{"formula": "amorphous Al2O3 bearing 7.2 OH per nm², with adsorbed MoCl5", "case": "coverage 0.90 per nm², intact", "xc": "RPBE-D3//r²SCAN+rVV10", "remark": "not checked against measurements; one small patch, and a learned potential made the glass; the surface is metastable, as it has a lower form", "adsorbate binding energy E_b (more negative = stronger binding) [eV]": -1.79}